Simulation summary

Q: What does MACE-MPA-0+D3(BJ) (machine-learned potential) give for Ca2HgO2Cl2 [No. 12]?
A: The bulk modulus is 49 GPa.